First-principles data

We ran r2SCAN shifted to the HSE06 gap on tetragonal ZrSb₄O₁₂ (space group I4/mmm) and found that its refractive index extrapolated to infinite wavelength is 1.98, its ε_inf is 3.92, its refractive index at 589 nm is 2.04, its long-wavelength birefringence is 0.041, its Δn(589 nm) is 0.038 and its Abbe number V_d is 22.
When struvite (NH₄MgPO₄·6H₂O) is calculated with r2SCAN+rVV10 shifted to the HSE06 gap, the refractive index extrapolated to infinite wavelength is 1.49, the ε_inf is 2.22, the refractive index at 589 nm is 1.50, the long-wavelength birefringence is 0.008, the Δn(589 nm) is 0.008 and the Abbe number V_d is 85. Experimentally, NH4MgPO4·6H2O (Pmn21) has a refractive index of 1.496 (struvite, at 589 nm, single value) and a size of the birefringence of 0.009 (struvite, single crystal, at 589 nm).
When monoclinic PtAuF₆ (space group C2/c) is calculated with r2SCAN shifted to the HSE06 gap, the refractive index extrapolated to infinite wavelength is 1.89, the ε_inf is 3.57, the refractive index at 589 nm is 2.39, the long-wavelength birefringence is 0.224, the Δn(589 nm) is 0.670 and the energy at which direct absorption first reaches 1 per micrometre is 2.00 eV.
We ran r2SCAN shifted to the HSE06 gap on Li3Zr4F19 (space group P-1) and found that its refractive index extrapolated to infinite wavelength is 1.49, its ε_inf is 2.23, its refractive index at 589 nm is 1.50, its long-wavelength birefringence is 0.024, its Δn(589 nm) is 0.025 and its Abbe number V_d is 77.
We ran r2SCAN+rVV10 shifted to the HSE06 gap on trigonal AgCdScCl₆ (space group P3̄1c) and found that its refractive index extrapolated to infinite wavelength is 1.89, its ε_inf is 3.59, its refractive index at 589 nm is 1.94, its long-wavelength birefringence is 0.017, its Δn(589 nm) is 0.017 and its Abbe number V_d is 28.
When wurtz-stannite AgCd₂GaS₄ is calculated with r2SCAN shifted to the HSE06 gap, the refractive index extrapolated to infinite wavelength is 2.33, the ε_inf is 5.44, the refractive index at 589 nm is 2.51, the long-wavelength birefringence is 0.025, the Δn(589 nm) is 0.014 and the energy at which direct absorption first reaches 1 per micrometre is 2.31 eV.
We ran r2SCAN+rVV10 shifted to the HSE06 gap on RbNa2SbBr6 (space group R3) and found that its refractive index extrapolated to infinite wavelength is 1.94, its ε_inf is 3.78, its refractive index at 589 nm is 2.04, its long-wavelength birefringence is 0.005, its Δn(589 nm) is 0.010 and its Abbe number V_d is 13.
We ran r2SCAN+rVV10 shifted to the HSE06 gap on C16H15NO5 (space group P21) and found that its refractive index extrapolated to infinite wavelength is 1.74, its ε_inf is 3.02, its refractive index at 589 nm is 1.79, its long-wavelength birefringence is 0.132, its Δn(589 nm) is 0.170 and its Abbe number V_d is 21.
We ran r2SCAN+rVV10 shifted to the HSE06 gap on rhombohedral Tb₇RhBr₁₂ (space group R3̄) and found that its refractive index extrapolated to infinite wavelength is 3.10, its ε_inf is 9.62, its refractive index at 589 nm is 2.06, its long-wavelength birefringence is 0.726, its Δn(589 nm) is 0.345 and its energy at which direct absorption first reaches 1 per micrometre is 0.48 eV.
We ran r2SCAN shifted to the HSE06 gap on monoclinic AgBiCuF₆ (space group C2/c) and found that its refractive index extrapolated to infinite wavelength is 1.67, its ε_inf is 2.80, its refractive index at 589 nm is 1.71, its long-wavelength birefringence is 0.092, its Δn(589 nm) is 0.105 and its Abbe number V_d is 22.
We ran r2SCAN+U shifted to the HSE06 gap on rhombohedral Na₂Ni₃Cl₈ (space group R3̄m) and found that its refractive index extrapolated to infinite wavelength is 1.77, its ε_inf is 3.15, its refractive index at 589 nm is 1.81, its long-wavelength birefringence is 0.030, its Δn(589 nm) is 0.034 and its Abbe number V_d is 34.
When orthorhombic CaMn₂O(PO₄)₂ (space group Pnma) is calculated with r2SCAN+U shifted to the HSE06 gap, the refractive index extrapolated to infinite wavelength is 1.93, the ε_inf is 3.71, the refractive index at 589 nm is 2.19, the long-wavelength birefringence is 0.156, the Δn(589 nm) is 0.239 and the energy at which direct absorption first reaches 1 per micrometre is 2.35 eV.
We ran r2SCAN shifted to the HSE06 gap with spin–orbit coupling on tetragonal cesium uranate (space group I4/mmm) and found that its refractive index extrapolated to infinite wavelength is 1.89, its ε_inf is 3.56, its refractive index at 589 nm is 1.93, its long-wavelength birefringence is 0.017, its Δn(589 nm) is 0.000 and its Abbe number V_d is 28.
We ran r2SCAN+rVV10 shifted to the HSE06 gap on K3TaPo3Se (space group R3m) and found that its refractive index extrapolated to infinite wavelength is 2.47, its ε_inf is 6.10, its refractive index at 589 nm is 3.09, its long-wavelength birefringence is 0.184, its Δn(589 nm) is 0.492 and its energy at which direct absorption first reaches 1 per micrometre is 1.64 eV.
When tetragonal Cs₃MnCl₆ (space group I4/mmm) is calculated with r2SCAN+U+rVV10 shifted to the HSE06 gap, the refractive index extrapolated to infinite wavelength is 1.72, the ε_inf is 2.96, the refractive index at 589 nm is 1.79, the long-wavelength birefringence is 0.137, the Δn(589 nm) is 0.200 and the energy at which direct absorption first reaches 1 per micrometre is 3.10 eV.
When triclinic In₂(C₂O₄)(SeO₃)₂·4H₂O (space group P1̄) is calculated with r2SCAN+rVV10 shifted to the HSE06 gap, the refractive index extrapolated to infinite wavelength is 1.71, the ε_inf is 2.93, the refractive index at 589 nm is 1.73, the long-wavelength birefringence is 0.171, the Δn(589 nm) is 0.181 and the Abbe number V_d is 45.
When Sr3TeSe2 (space group Immm) is calculated with r2SCAN+rVV10 shifted to the HSE06 gap, the refractive index extrapolated to infinite wavelength is 2.23, the ε_inf is 4.99, the refractive index at 589 nm is 2.36, the long-wavelength birefringence is 0.003, the Δn(589 nm) is 0.005 and the Abbe number V_d is 12.
When TaO2 (space group P21/c) is calculated with r2SCAN shifted to the HSE06 gap, the refractive index extrapolated to infinite wavelength is 2.98, the ε_inf is 8.89, the refractive index at 589 nm is 3.07, the long-wavelength birefringence is 0.372, the Δn(589 nm) is 0.582 and the energy at which direct absorption first reaches 1 per micrometre is 1.39 eV.
When KTcBrCl6 (space group C2) is calculated with r2SCAN+rVV10 shifted to the HSE06 gap, the refractive index extrapolated to infinite wavelength is 1.95, the ε_inf is 3.80, the refractive index at 589 nm is 2.06, the long-wavelength birefringence is 0.443, the Δn(589 nm) is 0.548 and the Abbe number V_d is 10.
We ran r2SCAN+rVV10 shifted to the HSE06 gap on CaNd2Po4 (space group P2/m) and found that its refractive index extrapolated to infinite wavelength is 3.01, its ε_inf is 9.06, its refractive index at 589 nm is 4.29, its long-wavelength birefringence is 0.195, its Δn(589 nm) is 0.826 and its energy at which direct absorption first reaches 1 per micrometre is 1.95 eV.
When cubic Sr₂InVO₆ (space group Fm3̄m) is calculated with r2SCAN shifted to the HSE06 gap, the refractive index extrapolated to infinite wavelength is 2.23, the ε_inf is 4.99, the refractive index at 589 nm is 2.36, the Abbe number V_d is 12, the energy at which direct absorption first reaches 1 per micrometre is 3.26 eV and the theoretical absorption onset energy minus bandgap is 0.16 eV.
We ran r2SCAN shifted to the HSE06 gap on SrZn(SO4)2 (space group R-3) and found that its refractive index extrapolated to infinite wavelength is 1.68, its ε_inf is 2.84, its refractive index at 589 nm is 1.70, its long-wavelength birefringence is 0.015, its Δn(589 nm) is 0.015 and its Abbe number V_d is 80.
When triclinic C₂₈H₂₈O₂P₂ (space group P1̄) is calculated with r2SCAN+rVV10 shifted to the HSE06 gap, the refractive index extrapolated to infinite wavelength is 1.78, the ε_inf is 3.17, the refractive index at 589 nm is 1.82, the long-wavelength birefringence is 0.175, the Δn(589 nm) is 0.195 and the Abbe number V_d is 26.
We ran r2SCAN shifted to the HSE06 gap on Sr2La2MgTi3O12 (space group P1) and found that its refractive index extrapolated to infinite wavelength is 2.17, its ε_inf is 4.69, its refractive index at 589 nm is 2.23, its long-wavelength birefringence is 0.024, its Δn(589 nm) is 0.025 and its Abbe number V_d is 24.
When monoclinic Co₂IO₆ (space group P2/m) is calculated with r2SCAN+U shifted to the HSE06 gap, the refractive index extrapolated to infinite wavelength is 2.31, the ε_inf is 5.35, the refractive index at 589 nm is 2.50, the long-wavelength birefringence is 0.240, the Δn(589 nm) is 0.919 and the energy at which direct absorption first reaches 1 per micrometre is 1.81 eV.
We ran r2SCAN+rVV10 shifted to the HSE06 gap on monoclinic TlInGa₂I₄ (space group P2/m) and found that its refractive index extrapolated to infinite wavelength is 2.70, its ε_inf is 7.29, its refractive index at 589 nm is 3.12, its long-wavelength birefringence is 0.023, its Δn(589 nm) is 0.028 and its energy at which direct absorption first reaches 1 per micrometre is 1.92 eV.
When AgInGeSe4 (space group I-4) is calculated with r2SCAN+rVV10 shifted to the HSE06 gap, the refractive index extrapolated to infinite wavelength is 2.77, the ε_inf is 7.68, the refractive index at 589 nm is 3.19, the long-wavelength birefringence is 0.040, the Δn(589 nm) is 0.049 and the energy at which direct absorption first reaches 1 per micrometre is 1.92 eV.
When tetragonal Cs₂HfCl₅F (space group I4mm) is calculated with r2SCAN+rVV10 shifted to the HSE06 gap, the refractive index extrapolated to infinite wavelength is 1.71, the ε_inf is 2.91, the refractive index at 589 nm is 1.73, the long-wavelength birefringence is 0.035, the Δn(589 nm) is 0.039 and the Abbe number V_d is 41.
We ran r2SCAN+U shifted to the HSE06 gap on orthorhombic SrV₂O(PO₄)₂ (space group Pnma) and found that its refractive index extrapolated to infinite wavelength is 1.77, its ε_inf is 3.15, its refractive index at 589 nm is 1.81, its long-wavelength birefringence is 0.025, its Δn(589 nm) is 0.023 and its energy at which direct absorption first reaches 1 per micrometre is 3.27 eV.
We ran r2SCAN+rVV10 shifted to the HSE06 gap on monoclinic FrPu₂Cl₆ (space group C2/m) and found that its refractive index extrapolated to infinite wavelength is 2.28, its ε_inf is 5.21, its refractive index at 589 nm is 1.73, its long-wavelength birefringence is 1.300, its Δn(589 nm) is 0.236 and its energy at which direct absorption first reaches 1 per micrometre is 0.64 eV.
When monoclinic KMnNpTe₃ (space group P2₁/m) is calculated with r2SCAN+rVV10 shifted to the HSE06 gap, the refractive index extrapolated to infinite wavelength is 2.56, the ε_inf is 6.53, the refractive index at 589 nm is 3.11, the long-wavelength birefringence is 0.366, the Δn(589 nm) is 1.192 and the energy at which direct absorption first reaches 1 per micrometre is 1.96 eV.
We ran r2SCAN shifted to the HSE06 gap on monoclinic Ag₂SeCl (space group P2₁/c) and found that its refractive index extrapolated to infinite wavelength is 2.59, its ε_inf is 6.72, its refractive index at 589 nm is 2.99, its long-wavelength birefringence is 0.302, its Δn(589 nm) is 0.892 and its energy at which direct absorption first reaches 1 per micrometre is 1.61 eV.